With RPBE//rev-vdW-DF2, we obtain for CH₃CHI* on hfac-precovered Rh(111) (1.3 hfac/nm²) (1.57 nm² cell, hfac: hexafluoroacetylacetonate) (remark: the same calculation in rev-vdW-DF2 missed its lab check on clean surfaces) a formation energy w.r.t. CH₄(g) + HI(g) + H₂(g) of 1.61 eV.
Calculations on hafnium-site aluminum next to hafnium-site lanthanum in monoclinic hafnium oxide (P2₁/c) (charge -1, spin 1/2, about C1 symmetry, nucleus: O with 1 O at 2.11 Å and 3 Hf at 2.12 to 2.15 Å, 2.11 Å from the atom with the most spin) with r2SCAN on HSE06 geometries (remark: this charge is never the stable one) yield a nuclear quadrupole coupling constant of ¹⁷O of -6.19 MHz and a Voronoi spin population of the atom of 0.464 electrons.
Calculations on silicon-site palladium in 4H-silicon carbide (4H polytype, charge -2, spin 1, on the hexagonal site of Si, about C3v symmetry, nucleus: Pd with 4 C at 2.09 to 2.14 Å, part of the defect and with the most spin) with PBEsol on HSE06 geometries (remark: transition-metal guests' couplings missed their lab check; the ground state is unsure; the orbital term is left out, and may be large) yield a b(¹⁰⁵Pd) [A∥ = a + 2b] of 14.3 MHz.
Calculations on the reaction Rh(CH2CHCH2)(CO)2* → Rh(CH2CHCH)(CO)2* + H* on Si-terminated MnP-type RhSi(011) (axes b < a < c) precovered with 20.2 Rh per nm² (1.58 nm² cell) with rev-vdW-DF2 (remark: this method missed its lab check on clean surfaces' barriers; an adsorbed state may be short-lived; it may split as it lands; the barrier may be too high, as the path starts above the reactants' lowest state) yield an activation barrier relative to the adsorbed reactant of 0.90 eV.
With HSE06 on r2SCAN geometries, we obtain for an O atom (bonded to 2 In and 1 Ga at 1.82 to 2.22 Å) in amorphous 3:2:1 indium-gallium-zinc oxide (pristine structure from quench run 6) (remark: such values missed their lab check; a learned potential made the glass) an electric quadrupole coupling constant C_Q of the O-17 nucleus of 5.85 MHz.
Calculations on magnesium-site potassium in MgZnO₂ (magnesium zinc oxide) (Pmc2₁) (ordered phase of the alloy) with r2SCAN with HSE06 band edges + a polaron self-interaction correction (remark: such peaks were too low in GaN; this method missed its lab check on levels) yield a free-to-bound emission peak (radiative electron capture, initial q = 0) of 1.68 eV.
With rev-vdW-DF2, we obtain for the band of the antisymmetric Si-F stretch of F bonded to Mo and Si (one mode per cell) at the reacting site before the step F* + SiF3* → SiF4 (earlier: SiF4 dissociates at its bond to F) on bare Mo(110) (1.1 nm² cell) (remark: such values missed their lab check in r2SCAN+rVV10) a harmonic normal-mode frequency of 669 1/cm.
With r²SCAN, we obtain for the Mn-N pair (Mn on Co's site and interstitial N) in Co (Fm-3m) (108-site supercell, 3.07 Å apart, sharing 3 host neighbours, N beside 6 Co) a minimum N-Co distance of 1.86 Å.
Calculations on a C atom (bonded to O and Mo; one of 5 alike) of intact adsorbed Mo(CO)6 on hydroxyl-terminated wurtzite ZnO(0001) with bridging OH at a surface density of 5.6 nm⁻² (adsorbed at a surface density of 0.92 × 10¹⁴ per cm²) with r2SCAN ΔSCF on r2SCAN+rVV10 geometries (remark: not checked against measurements; the slab has an unscreened polarization field; a bond of the surface opens) yield a C 1s XPS chemical shift vs. C bonded to O and Mo in gaseous molybdenum hexacarbonyl of -3.65 eV, an initial-state part of the C 1s shift (relative to C bonded to O and Mo in gaseous hexacarbonylmolybdenum) of -2.34 eV and a final-state (screening) part of the C 1s shift (relative to C bonded to O and Mo in gaseous hexacarbonylmolybdenum) of -1.31 eV.
With TASK on r2SCAN+rVV10 geometries, we obtain for a shorted Hf₀.₅Zr₀.₅O₂-based FeCAP (Pca21 phase, (111) orientation) with Pt(111) electrodes (6 cation planes thick, ordered alloy, fcc Pt strained to fit the film, abrupt single-domain model, polarization counted from cubic fluorite, with 1/2 O removed for each outermost cation at its top interface, polarized toward the top interface) (remark: not checked against measurements; an electrode reconstructed) an E_z in the film (+z along the out-of-plane polarization) of -2.0 MV/cm.
With rev-vdW-DF2, we obtain for the reaction ZrF₂* → ZrF* + F* on Al-terminated D023-ZrAl₃(110) (remark: this method puts whole depositions too far uphill) a reaction energy with each species adsorbed separately of 0.15 eV.
Calculations on Cr_i in amorphous InGaZnO₄ (q = +3 e, averaged over the simulation cells) with HSE06 on r2SCAN geometries (remark: not checked against measurements; a learned potential made the glass) yield a barrier to diffuse 10 Å from its lowest-energy site of 3.29 eV.